At the HSE06 level, a Be_Ge^0 center in monoclinic BeGePAs (Cc) (simulation box of 40 atoms) shows a theoretical widest gap near the Fermi level of 1.243 eV and a theoretical gap between filled and empty levels of 0.000 eV.
According to r²SCAN, orthorhombic Ru6Al5P (Immm) has a lattice constant a of 4.182 Å, a lattice constant b of 5.939 Å and a lattice constant c of 12.55 Å.
At the optPBE-vdW level, a hexagonal Hf2Co3Ge(10-10) slab (P6_3/mmc) (12.9 Å slab) shows a work function of 4.2 eV.
At the LAK level, NaCl-type aluminum monophosphide shows a theoretical band gap of 0.0 eV. Experimentally, AlP (F-43m) has a band gap of 2.49 eV.
According to PBEsol+D3(BJ), the (110) surface of SrSiAs2 (I-42d) (10.1 Å film) (remark: doubtful: it includes the strain energy of another functional's geometry) has a surface energy of 0.9 J/m2.
According to HSE06, a Cs_Rb center (site 2 of 2) in orthorhombic Rb2PdF2Cl2 (Pmm2) (1 out of 8) has a theoretical gap between filled and empty levels of 3.538 eV.
According to LDA, a neutral Al vacancy (6-fold site) in Al2S3 (C2/m) (60-atom cell) (remark: doubtful: the moment doesn't fit the electron count, so bands are partly filled on this k-mesh) has a net spin moment of the cell of 2.127 μB and a largest spin moment on one atom of 0.286 μB.
According to r²SCAN+rVV10, a rhombohedral Y2NiZnO6(11-20) slab (R-3) (8.1 Å slab) has a theoretical band gap of 0.7 eV.
According to HSE06, orthorhombic BaTi2HfO6 (Pmn2_1) has a theoretical widest gap near the Fermi level of 2.292 eV, a theoretical gap between filled and empty levels of 2.164 eV and a largest spin moment on one atom of 0.737 μB.
At the r²SCAN level, Pb substituting for Hf (site 1 of 3) in Hf5Zr2N7 (I4/mmm) (10% Pb) shows a density of states within about 0.4 eV of the Fermi level of 0.300 states/eV per atom.
At the HSE06 level, the (100) surface of Sr5S4Se (C2/m) (12.3 Å film) shows an ionization energy of 4.0 eV.
According to PET-OMat-S (machine-learned potential), a tetragonal TiTa2NbC4(100) slab (I-4m2) (11.0 Å slab) has a surface energy of 1.3 J/m2.